When Na3SbS3 (space group R3m) is calculated with r2SCAN, averaged at 300 K, the average hole effective mass is 3.23 m_e. When LuAlF6 (lutetium aluminum fluoride) (space group R-3) is calculated with DFT-r2SCAN, the atomic volume is 14.1 Å^3/atom. We ran DFT-PBEsol on BaOs2B2 (barium osmium boride) (space group I4/mmm) and found that its magnetic moment per atom is 0.00 μ_B/atom. When Nb4NiGe (niobium nickel germanide) (space group P4/mcc) is calculated with DFT-r2SCAN, the ρ_calc is 8.52 g/cm3, the ΔE vs. competing phases is 38 meV per atom, the cohesive energy is 6.01 eV per atom and the electronic density of states at the Fermi level N(EF) is 0.89 per eV per atom.